Compound; Space group; Theory; Volume [Å³ per atom]
Sn4CdTe5; P3m1; r2SCAN+rVV10; 32.9